DFT results

With DFT-PBEsol, we obtain for the (101) facet of Th₂Al in I4/mcm, no. 140 (9.0 Å thick film) a surface energy per unit area of 1.40 J/m². With DFT (r2SCAN), we obtain for the (110) facet of LaB₆ in Pm-3m, no. 221 (11.7 Å thick film) a surface energy per unit area of 2.89 J/m².